We ran r2SCAN+SOC on a (001)-oriented Ti5TaRu6 surface (Immm) (6.5 Å thick film) and found that its work function Φ is 4.60 eV.